Computed values

- Co_Mo+V_Se defect complex in free-standing 2H-MoSe<sub>2</sub> single layer: HSE06 (remark: not checked against measurements) E<sub>b</sub> (neutral pair from neutral constituents, positive means attraction) 1.75 eV